r2SCAN+rVV10 with HSE06 band edges run on MgSe2Zn (Pmn21, orthorhombic), interstitial Mg, under the most favorable growth conditions for the defect (remark: further charges may be stable) finished: E_f(q = +1, E_F = E_VBM) = 0.47 eV, E_f(q = 0, E_F = E_VBM) = 2.30 eV, E_f(q = -1, E_F = E_VBM) = 5.91 eV, E_f(q = -2, E_F = E_VBM) = 9.19 eV
r2SCAN with HSE06 band edges run on ClNa3O (Pm-3m, cubic), N replacing O, under the most favorable growth conditions for the defect finished: E_f(q = +1, E_F = E_VBM) = 1.30 eV
r2SCAN+rVV10 with HSE06 band edges run on Ba3N2Sb2Sr3 (P63/mmc, hexagonal), vacancy on the N sublattice, under the most favorable growth conditions for the defect (remark: further charges may be stable) finished: E_f(q = +3, E_F = E_VBM) = -1.84 eV, E_f(q = +2, E_F = E_VBM) = -1.73 eV, E_f(q = +1, E_F = E_VBM) = -0.57 eV
r2SCAN+rVV10 with HSE06 band edges run on As2TeSe2 (C2/m), Se vacancy, site 4i at 0.14 0 0.97, in the growth that favours it most (remark: further charges may be stable) finished: E_f(q = +2, E_F = E_VBM) = 0.28 eV, E_f(q = +1, E_F = E_VBM) = 0.85 eV, E_f(q = 0, E_F = E_VBM) = 1.18 eV
r2SCAN+rVV10 with HSE06 band edges run on C20H14N2O2 (P-1, triclinic), F replacing O, Wyckoff 2i, x = 0.41, y = 0.47, z = 0.73, at equilibrium with the decomposition phases (remark: further charges may be stable) finished: E_f(q = +1, E_F = E_VBM) = 0.28 eV
r2SCAN with HSE06 band edges run on BaZrN2 (P4/nmm), V on Zr's site, in the growth that favours it most (remark: further charges may be stable) finished: E_f(q = +1, E_F = E_VBM) = -0.42 eV, E_f(q = 0, E_F = E_VBM) = 1.12 eV
r2SCAN with HSE06 band edges run on tungsten dinitride (WN2) (Fd-3m, cubic), Ta replacing W, chemical potential limit: equilibrium with host decomposition phases finished: E_f(q = 0, E_F = E_VBM) = 1.95 eV, E_f(q = -1, E_F = E_VBM) = 2.35 eV
r2SCAN with HSE06 band edges run on Ruddlesden-Popper Ba2O4Zr (I4/mmm, tetragonal), Cl replacing O, 4e site at (0, 0, 0.16), most favorable growth conditions for the defect (remark: further charges may be stable) finished: E_f(q = 0, E_F = E_VBM) = 2.04 eV
r2SCAN with HSE06 band edges run on Ga2AlN3 (Imm2), interstitial Ga, in the growth that favours it most finished: E_f(q = +3, E_F = E_VBM) = -0.64 eV
r2SCAN with HSE06 band edges run on N2OSrW (P1, triclinic), Mn replacing W, lattice site 1a (0.1 0.16 0.61), host decomposition products as atomic reservoirs (remark: further charges may be stable) finished: E_f(q = +1, E_F = E_VBM) = 3.45 eV, E_f(q = 0, E_F = E_VBM) = 3.96 eV, E_f(q = -1, E_F = E_VBM) = 4.41 eV, E_f(q = -2, E_F = E_VBM) = 5.08 eV, E_f(q = -3, E_F = E_VBM) = 6.68 eV
r2SCAN with HSE06 band edges run on hexagonal perovskite barium nickelate, Y replacing Ba, under the most favorable growth conditions for the defect (remark: further charges may be stable) finished: E_f(q = +1, E_F = E_VBM) = -0.19 eV, E_f(q = 0, E_F = E_VBM) = 2.08 eV
r2SCAN with HSE06 band edges run on O9P2Ti2 (P-1, triclinic), vanadium replacing Ti, Wyckoff position 2i (0.14, 0.38, 0.31), at the chemical potential limit that most favours the defect finished: E_f(q = 0, E_F = E_VBM) = 0.17 eV